pyrochlore Ir2Bi2O7, Bi/Ir site exchange, charge: 0 / r2SCAN meta-GGA / energy to exchange two nearby atoms: 2.70 eV
tetragonal In4GeSb2Te (I-42m), Sb/Te site exchange, charge: 0 / r2SCAN+rVV10 / energy to exchange two nearby atoms: 0.10 eV
trigonal Nb2ZnBa3O9 (P-3m1), Nb/Zn site exchange, charge: 0 / r2SCAN meta-GGA / energy to exchange two nearby atoms: 1.20 eV
monoclinic Rb3BAs2 (C2/c), As/B site exchange, charge: 0 / r2SCAN+rVV10 / energy to exchange two nearby atoms: 2.82 eV
tetragonal MgBaSi (P4/nmm), Mg/Si site exchange, charge: 0 / r2SCAN meta-GGA / energy to exchange two nearby atoms: 2.91 eV
monoclinic MoVO2 (Pc), Mo/V site exchange, charge: 0 / r2SCAN+U / energy to exchange two nearby atoms: 1.15 eV
tetragonal ordered Sn0.5Ge0.5O2 (I41md), Ge/Sn site exchange, charge: 0 / r2SCAN meta-GGA / energy to exchange two nearby atoms: -0.20 eV
inverse perovskite InSc3N, In/Sc site exchange, charge: 0 / r2SCAN meta-GGA / energy to exchange two nearby atoms: 5.57 eV
monoclinic BaSe2O5 (P21/c), O/Se site exchange, charge: 0 / r2SCAN meta-GGA / energy to exchange two nearby atoms: 4.66 eV
C15 Ni2Zr, Ni/Zr site exchange, charge: 0 / r2SCAN meta-GGA / energy to exchange two nearby atoms: -0.23 eV
rhombohedral ordered LiTa0.5Nb0.5O3 (R3), Nb/Ta site exchange, charge: 0 / r2SCAN meta-GGA / energy to exchange two nearby atoms: -0.03 eV
CuAsSe (Pbcn), As and Cu on each other's sites, charge: 0 / r2SCAN meta-GGA / energy to exchange two nearby atoms: 1.22 eV
orthorhombic Ga5P3Te3 (Pmm2), Ga/Te site exchange, charge: 0 / r2SCAN+rVV10 (remark: ends as another defect, in which an exchanged atom lies far from the site that it was given) / energy to exchange two nearby atoms: 2.04 eV
monoclinic PtCaSi (P21/c), Pt/Si site exchange, charge: 0 / r2SCAN meta-GGA / energy to exchange two nearby atoms: 1.65 eV
orthorhombic ordered Ba0.5Ca0.5Ga2O4 (Imm2), Ba/Ca site exchange, charge: 0 / r2SCAN meta-GGA / energy to exchange two nearby atoms: 1.25 eV
AgGaO2 (Pna21), Ag and Ga on each other's sites, charge: 0 / r2SCAN meta-GGA / energy to exchange two nearby atoms: 2.38 eV